{"formula": "Sr2Sb2O7", "sg": "Imma", "xc": "GGA-PBEsol", "formation energy per atom [eV/atom]": -2.19}
{"formula": "Rh3Al5", "sg": "Cmm2", "case": "on the lattice of Ag3Al5", "xc": "GGA-PBEsol", "calculated band gap [eV]": 0.00}
{"formula": "Co2 Dy1 Ti2", "sg": "I4/mmm, #139", "case": "-1.5% strain applied along the [100] axis", "xc": "PBEsol+U+SOC", "net magnetic moment μ [μB per atom]": 1.03}
{"formula": "As1 B4 P3", "sg": "Cm, #8", "xc": "optB86b-vdW", "direction-averaged hole mass mh (harmonic mean) [m0]": 0.352, "mixing energy relative to BAs and BP in the P63mc structure [meV atom⁻¹]": 14.04}